Simulation summary

We ran r2SCAN meta-GGA on a neutral Cd-on-Pd antisite in PdCd in P4/mmm (32-atom cell) and found that its density of states within about 0.4 eV of the Fermi energy is 0.326 states/eV per atom.